Simulation summary

HSE06 + Boltzmann transport with a constant relaxation time predicts that RbGa7 in R-3m (r2SCAN-relaxed structure) (remark: the same calculation in r2SCAN missed its lab check on Hall coefficients for a constant mean free path; a component's sign depends on the scattering that is assumed; so anisotropic that a polycrystal's value can lie far from the mean) has a low-field ordinary Hall constant at 295 K for a field applied along the a direction (positive if hole-like) of -35.3 ×10⁻¹⁰ m³/C, an ordinary part of the weak-field Hall coefficient at 295 K for H//c (R_H < 0 if electron-like) of 24.4 ×10⁻¹⁰ m³/C and an orientationally averaged weak-field ordinary Hall coefficient at 295 K of -15.4 ×10⁻¹⁰ m³/C.
r²SCAN + Boltzmann transport with a constant relaxation time predicts that LaMg2Ni in Cmcm (crystal structure from r2SCAN, cell edges a, c, b in order of increasing length) (remark: this method missed its lab check on Hall coefficients for a constant mean free path; a component's sign depends on the scattering that is assumed; so anisotropic that a polycrystal's value can lie far from the mean) has a low-field ordinary Hall constant at 295 K for a field applied along the a direction (positive if hole-like) of 7.89 ×10⁻¹⁰ m³/C, an ordinary low-field Hall coefficient R_H for B ∥ b at 295 K (negative for electrons) of -0.745 ×10⁻¹⁰ m³/C, an ordinary part of the weak-field Hall coefficient at 295 K for H//c (R_H < 0 if electron-like) of -6.73 ×10⁻¹⁰ m³/C and an orientationally averaged weak-field ordinary Hall coefficient at 295 K of 0.139 ×10⁻¹⁰ m³/C.